Computed values

dissociation of adsorbed CH3CH2I into adsorbed CH2CH2I and H on F-precovered Ru(0001) (11.8 F atoms per nm²), A = 1.02 nm² | RPBE//rev-vdW-DF2 (remark: the barrier may be far too high, as the path may not begin at the reactant's lowest pose; the clean surface's value is doubtful) | E_TS(covered) − E_TS(clean), both relative to the gas phase 2.72 eV
the reaction Mo((CH3)3CN)2Cl2* + B* → Mo((CH3)3CN)2Cl* + BCl* on Mo(110) precovered with 24.0 B per nm², 1.75 nm² cell | RPBE//rev-vdW-DF2 (remark: the barrier may be far too high, as the path may not begin at the reactant's lowest pose; the search may have missed a lower arrangement of the layer; the clean surface was searched harder than the layer; the clean surface's cell may differ in width) | E_TS(covered) − E_TS(clean), both relative to the gas phase 1.34 eV
reaction Ir(acac)(CO)2* + O* → Ir(CO)2* + CH3C(O)2CHC(CH3)O* on Ir(111) precovered with 5.0 O per nm², 1.61 nm² cell, acac: acetylacetonate | RPBE//rev-vdW-DF2 (remark: the barrier may be too high, as the path starts above the reactants' lowest state; the clean surface's value is doubtful; only an estimate, as no saddle converged; the clean surface's cell may differ in width; it binds differently on the clean surface) | E_TS(covered) − E_TS(clean), both relative to the gas phase 0.88 eV
reaction Rh(CH2CHCHCH2)(Cp)* → Rh(Cp)* + CH2CHCHCH2* on Rh(111) precovered with 1.9 (Cp) per nm², A = 1.57 nm² | RPBE//rev-vdW-DF2 (remark: the barrier may be too high, as the path starts above the reactants' lowest state; DFT didn't follow the whole path; the clean surface's value is doubtful; it binds differently on the clean surface) | E_TS(covered) − E_TS(clean), both relative to the gas phase 2.91 eV